the gas-phase abstraction pathway from SiCl(CH3)3 + CH3 to SiCl(CH2)(CH3)2 + CH4 was studied in transition-state theory with Eckart tunneling on r²SCAN-D4//ωB97X-D3(BJ), where its log10 of the rate constant in cm³ molecule⁻¹ s⁻¹ (100 °C, high-pressure limit) equals -17.1, its log10 of the rate constant in cm³ molecule⁻¹ s⁻¹ (200 °C, high-pressure limit) equals -16.3, its log10 of the rate constant in cm³ molecule⁻¹ s⁻¹ (300 °C, high-pressure limit) equals -15.7 and its log10 of the rate constant in cm³ molecule⁻¹ s⁻¹ (400 °C, high-pressure limit) equals -15.3.

An ordered monolayer of the phosphonic acid C11H25O3P (R-PO(OH)2 → RPO3H* + ½ H2, R = undecyl) on Al(111) (clean surface) (grafting density 3.63 molecules/nm², 1 per simulation cell) was studied in optB88-vdW on rev-vdW-DF2 geometries (remark: this kind of calculation missed its lab check; such changes were mostly too negative; noisy by about 0.05 eV; a thicker slab binds a little more weakly), where its change in work function on coating equals -1.52 eV.

An O atom (neighbours Ga at 1.92 Å (which has 3 O), Zn at 1.92 Å (4 O), Zn at 2.11 Å (4 O), Zn at 2.16 Å (5 O); 2.72 Å from the defect) at an O vacancy holding one H (charge -1; as H on metal; the missing O was bonded to 1 Ga and 2 Zn; nearest metals Ga at 1.5 Å, Zn at 1.5 Å, Zn at 1.9 Å, Zn at 3.1 Å and Zn at 3.2 Å) in amorphous GaZnO_x (Ga/Zn = 1/5) was studied in HSE06 ΔSCF on r²SCAN geometries (remark: not checked against measurements; a learned potential made the glass; it may ionize in a larger cell; metals trap two of the electrons, and in HSE06 such forms are almost never as stable as charge +1; without the cell's charged background, about 0.2 eV higher per unit of positive charge), where its core-level O 1s binding-energy shift (relative to its element's mean in the defect-free film) equals -0.48 eV.

Vacancy-mediated migration of Os in titanium nitride (Fm-3m) (substitutional on the Ti site, paired with V_Ti) was studied in r2SCAN (remark: this method missed its lab check), where its activation energy of diffusion at a fixed vacancy concentration equals 3.28 eV.

An O atom (bonded to 3 Hf at 2.00 to 2.29 Å; 2.4 Å from the defect's centre; 1.7 Å into the amorphous HfO2 from the interface) at interstitial H (charge -1; 0.4 Å into the amorphous SiO2 from the interface) in a stack of bilayer of a-HfO2 on top of a-SiO2 was studied in HSE06 (remark: one small model of the interface; includes a wider rearrangement of the stack), where its intrinsic-atomic-orbital (IAO) charge of O (ground state) equals -0.77 e.

Within B3LYP-D4/C-PCM, the aqueous-phase Si-C oxidation of Si(OH)2F-CH2SiH3 (cluster model of either SiC or SiCO) by H2SO5 (stepwise oxidation mechanism, with 3 additional explicit waters, etchant as a preformed complex at 1 M) (remark: this method missed its lab check) is found to have a Gibbs energy rise at 25 °C (between the two points that set ωB97M-V's barrier) of 112.2 kJ/mol.

A defect pair of a B atom occupying a Si lattice site and a Mg atom occupying a Si lattice site in 4H-silicon carbide (P63mc) (both on k sites of Si, spin moment 1 μB in charge state -2 and 0 μB in charge state -3, metastable in charge state -3) was studied in DD-r²SCAN (remark: the pair isn't bound at some charges; such values missed their lab check), where its vertical emission energy if radiative (electron capture at charge -2) equals 0.75 eV, its vertical photoionization energy (electron release from charge -3) equals 1.63 eV, its vertical emission energy if radiative (hole capture at charge -3) equals 1.87 eV and its vertical photoionization energy (hole release from charge -2) equals 2.75 eV.

The recoil ejection of MoCl from the surface of initially bare Mo(100), then modified (added Cl: 2.5 per nm²) (kick along the outward normal to the group MoCl as a whole with ligands that it shared with its neighbours, which has 9 Mo-Mo and 1 Cl-Mo bonds to the surface and whose Mo lies 2.12 Å below the highest atom, 0.79 nm² cell at 0 K, one trajectory after a recoil of 8.093 eV) was studied in r²SCAN molecular dynamics, where its gain in potential energy (at 15.98 fs) equals 1.32 eV, its gain in potential energy (at 33.83 fs) equals 2.96 eV, its gain in potential energy (at 54.13 fs) equals 4.15 eV, its gain in potential energy (at 77.26 fs) equals 5.07 eV, its gain in potential energy (at 102.59 fs) equals 5.76 eV and its gain in potential energy (at 137.41 fs) equals 6.28 eV.

The reaction O-SiHCl2* + N2O → O-SiCl2(OH)* + N2 (oxidant's insertion; following O-H* + SiHCl3 → O-SiHCl2* + HCl; the grafted Si is bonded to one O of the surface) on α-cristobalite SiO2(101) slab with 4.9 single Si–OH groups per square nanometer of surface (lateral cell size 1.63 nm²) was studied in r²SCAN+rVV10 (remark: not checked against measurements), where its activation barrier (from the adsorbed state) equals 2.05 eV, its transition-state energy (relative to the separated reactants) equals 1.78 eV, its reverse barrier (from the adsorbed products) equals 5.71 eV and its overall barrier (largest rise from any state to a later one, desorption included) equals 2.05 eV.

a vacancy of In beside an adatom of H in free-standing monolayer InSe was studied in r²SCAN+rVV10 with spin–orbit coupling (remark: one charge is never the lowest in HSE06 (negative U); such values missed their lab check), where its transition level above valence band (+1/0) equals -0.10 eV, its transition level below conduction band (+1/0) equals 2.14 eV and its transition level relative to the vacuum level (+1/0) equals -6.34 eV.

An ordered monolayer of the phosphonic acid C11H25O4P (R-PO(OH)2 → RPO3H* + ½ H2, R = 11-hydroxyundecyl) on Ir(111) (clean surface) (grafting density 4.49 molecules/nm², 2 per simulation cell) was studied in r²SCAN+rVV10 on rev-vdW-DF2 geometries (remark: this kind of calculation missed its lab check; such changes were mostly too negative), where its change in work function on coating equals -3.04 eV.

Si3H8* → SiH3SiHSiH3* + H* on F-precovered, Si-terminated TaSi2(10-12) (15.7 F/nm²) (lateral cell area: 1.53 nm²) was studied in rev-vdW-DF2 (remark: this method missed its lab check on clean surfaces' barriers; the surface itself rearranges; the layer rearranges into a lower form than its reference; an adsorbed state may be short-lived; it may split as it lands; the layer has a lower arrangement that the search missed; counts from the reactant's rearranged layer; the top may be too high, as its layer is in a higher form than the reactant's; the search may have missed a lower arrangement of the layer; may include a further rebuilding of the surface), where its activation barrier from the adsorbed reactant equals 1.31 eV.

Within DD-RSH-CAM, a Sb atom occupying an Al lattice site in ordered Ga0.75Al0.25P (P-43m) (chemically ordered alloy) (remark: a charge may not be stable) is found to have a transition level above valence band (0/-1) of 2.36 eV and a transition level below conduction band (0/-1) of 0.02 eV.

An ordered monolayer of the phosphonic acid C10H6F17O3P (R-PO(OH)2 → RPO3H* + H*, R = 1H,1H,2H,2H-perfluorodecyl, H* on a surface anion) on Al2O3(1-102) (α phase, clean surface) (grafting density 2.05 molecules/nm², 1 per simulation cell) was studied in rev-vdW-DF2, where its number of gauche bonds in the tails equals 0 per cell, its mean number of bonds to the surface equals 2 per molecule and its mean bond length from the molecule's O to the surface's Al equals 1.83 Å.

the reaction of SiH2Cl2 with CH3SH to form SiH2ClSCH3 and HCl in the gas phase was studied in ωB97X-D3(BJ), where its activation entropy at 298 K and 1 bar (from separated reactants, singlet path) equals -160.6 J/(mol K) and its zero-point contribution to the activation enthalpy (from separated reactants, singlet path) equals -0.8 kJ/mol.

An In atom (bonded to 5 O; to 6 O without the defect; 2.57 Å from the defect) at interstitial H (charge +1; as a hydroxyl; nearest metals Zn at 2.5 Å, In at 2.6 Å, In at 2.7 Å, In at 3.1 Å and Zn at 3.1 Å) in amorphous InZnO_x (In/Zn = 2/1) was studied in HSE06 on r²SCAN geometries (remark: such values missed their lab check, which had only other elements; a learned potential made the glass; includes a lasting rearrangement of the glass), where its quadrupole coupling C_Q of ¹¹⁵In equals -197 MHz.

One H2 molecule in amorphous As2Se3 (at one cell's lowest site, centred 2.9 Å from the nearest atom of the undisturbed glass, closest contact H to Se 2.87 Å) was studied in r²SCAN on r²SCAN+rVV10 geometries (remark: not checked against measurements; a learned potential made the glass), where its solution energy (from the free gas, negative if bound) equals 0.04 eV.

Within ωB97X-D3(BJ), the saddle point on the gas-phase ligand-exchange path from Ta(CH3)3Cl2 + SiH3N(CH3)2 to Ta(N(CH3)2)(CH3)3Cl + SiH3Cl (reaction path with spin multiplicity 1) is found to have a Ta-Cl distance (breaking bond) of 2.79 Å, a Ta-Cl Mayer bond order (breaking bond) of 0.32, a Si-N distance (breaking bond) of 2.29 Å, a Si-N Mayer bond order (breaking bond) of 0.34, a Ta-N distance (forming bond) of 2.12 Å and a Ta-N Mayer bond order (forming bond) of 0.72.

An O atom (bonded to C, and to 2 Ga of the surface) of intact adsorbed acetic acid on beta-Ga2O3 (010) (clean surface) (adsorbed at a surface density of 0.73 × 10¹⁴ per cm²) was studied in PBEsol ΔSCF on r²SCAN+rVV10 geometries (remark: its lab check passed, but had no case like this; the surface is metastable, as it has a lower form; at best metastable, as a reacted form is lower; a bond of the surface opens), where its core-level O 1s binding energy (from the vacuum level of the adsorbate-free surface, calibrated to one measured line) equals 537.40 eV and its core-level O 1s binding-energy shift (relative to the substrate's own line) equals 0.97 eV.

Within optB88-vdW//rev-vdW-DF2, the reaction Rh(acac)3* → Rh(CH3C(O)CHC(CH2)O)(acac)2* + H* on Rh(211) precovered with 5.6 NH per nm² (1.78 nm² cell, acac: acetylacetonate) (remark: the same calculation in rev-vdW-DF2 missed its lab check on clean surfaces' barriers; any barrier to entering the layer is left out) is found to have an energy of the transition state relative to the gas-phase reactant of -0.95 eV.

Within DD-r²SCAN, a defect pair of a Ge atom occupying a Si lattice site and a P atom occupying a Si lattice site in beta-silicon nitride (total spin moment of 0 μB in the +1 charge state and 1 μB in the 0 charge state) (remark: one charge is never the lowest (negative U); such values missed their lab check) is found to have a relaxation energy (charge +1, from the geometry of charge 0) of 1.66 eV, a Huang Rhys factor (charge +1, from the geometry of charge 0) of 33, an effective phonon energy (charge +1, along the +1/0 configuration coordinate) of 46 meV, a relaxation energy (charge 0, from the geometry of charge +1) of 1.20 eV, a Huang Rhys factor (charge 0, from the geometry of charge +1) of 25 and an effective phonon energy (charge 0, along the +1/0 configuration coordinate) of 43 meV.

Within r2SCAN, a defect pair of a Ca atom occupying a Hf lattice site and an O vacancy defect in monoclinic hafnium oxide (O site with 3 Hf ligands, mean bond length 2.08 Å, net spin moment 0 μB when the charge is +2 and 1 μB when it is +1, metastable geometry at charge +1) (remark: one charge is never the lowest (negative U); this method missed its lab check) is found to have a transition level above valence band (+2/+1) of 0.30 eV and a transition level below conduction band (+2/+1) of 4.28 eV.

Within r²SCAN on HSE06 geometries, a defect pair of a Ga atom occupying a Si lattice site and an interstitial H atom in zinc-blende Si0.5Ge0.5 (an ordered alloy, charge -1, spin 1/2, about Cs symmetry, nucleus: Ge with 1 H at 1.72 Å, 2 Si at 2.36 Å and 1 Ga at 2.40 Å, 3.29 Å from the atom with the most spin) (remark: this charge is never the stable one; probably depends on the cell's size; the isotropic part lacks core polarization) is found to have an isotropic ⁷³Ge hyperfine coupling a of -24.7 MHz and an axial ⁷³Ge hyperfine coupling b (A∥ = a + 2b) of -8.88 MHz.

Within TASK, an O vacancy with added 2 H near the interface of amorphous HfO2 on amorphous InGa3Zn2O8 (0.7 Å into the amorphous InGa3Zn2O8 from interface 1) (remark: one site in one model; a metastable level in HSE06; the glass itself may hold the carrier; the passivant doesn't stay bonded at the defect; the same calculation in HSE06 missed its lab check) is found to have a transition level above valence band of amorphous InGa3Zn2O8 (+3/+2) of 0.66 eV.

Within RPBE//r²SCAN+rVV10, the etch step SOCl2(g) → Cl (on 1 Si) + SOCl (on 1 Si) (SOCl2 breaking its S-Cl bond) on non-passivated silicon(111)-(2×2) bearing adatoms and rest atoms (A = 1.54 nm² per surface cell) (remark: not checked against measurements) is found to have an adsorption energy before reaction (negative if bound) of 0.02 eV, a reaction energy (from the separated reactants to the product) of -1.99 eV and an energy of the same dissociation (from the separated reactants to its lowest product found, which may be bonded otherwise than in the equation) of -2.38 eV.

Within ωB97M-V//ωB97X-D3(BJ), the gas-phase dissociation LaEt2(NH2) → LaEt(NH2) + C2H5 (remark: not checked against measurements) is found to have a bond dissociation energy at 0 K of 2.66 eV.

An ordered monolayer of the thiol C4H10S (R-SH → RS* + ½ H2, R = butyl) on bare Re(0001) (4.36 molecules per nm², 2 per cell) was studied in r²SCAN+rVV10 on rev-vdW-DF2 geometries (remark: not checked against measurements), where its reaction energy per molecule (from the uncoated surface and the gas, negative if favourable) equals -2.45 eV and its work function of the uncoated surface equals 5.17 eV.

An O atom (bonded to 2 Ga and 1 Zn at 1.86 to 1.97 Å) in amorphous In-Ga-Zn-O (In:Ga:Zn = 10:1:1) (sample 6, generated by quenching, no defect introduced) was studied in r2SCAN (remark: such values missed their lab check; a learned potential made the glass), where its quadrupole coupling C_Q of ¹⁷O equals 4.59 MHz and its field-gradient asymmetry η equals 0.21.

An interstitial vanadium atom in zirconium nitride (Fm-3m) was studied in r2SCAN (remark: not checked against measurements), where its solution energy (against bulk V) equals 7.78 eV.

a free-standing ZrO2 slab (parent phase: polar orthorhombic Pca21, orientation: (001), cation layers: 6) (c-axis polarization, (1×2) surface cell, passivated with 2 OH⁻ at the positive polar face and 2 H⁺ at the negative polar face, 1 Hf on Zr sites in a 53 Å² cell, dopants mid-film) was studied in r²SCAN+rVV10 (remark: not checked against measurements; sensitive to the arrangement of H; the k-mesh can miss a band edge), where its ionisation energy (polarization's positive face) equals 6.81 eV, its ionisation energy (polarization's negative face) equals 5.88 eV, its electron affinity (polarization's positive face) equals 2.66 eV, its electron affinity (polarization's negative face) equals 1.74 eV and its computed band gap (counting any surface states) equals 4.14 eV.

the dissociation of adsorbed OH into adsorbed H and O on Al/Ru-terminated RuAl(110) was studied in harmonic transition-state theory on RPBE//rev-vdW-DF2, where its log10 of the forward rate constant in s⁻¹ (200 °C) equals 4.9, its log10 of the forward rate constant in s⁻¹ (300 °C) equals 6.3, its log10 of the forward rate constant in s⁻¹ (400 °C) equals 7.2 and its log10 of the backward rate constant in s⁻¹ (300 °C, per site at unit coverages) equals 1.4.

the reaction Si2H6* → 2 SiH3* on Si-terminated Mo3Si(110) precovered with 17.7 F per nm² (lateral cell area: 1.35 nm²) was studied in optB88-vdW//rev-vdW-DF2 (remark: not checked against measurements; the surface itself rearranges; it may split as it lands; the layer rearranges into a higher form than its reference, and a lower one may exist), where its reaction energy (each species adsorbed separately) equals 2.78 eV.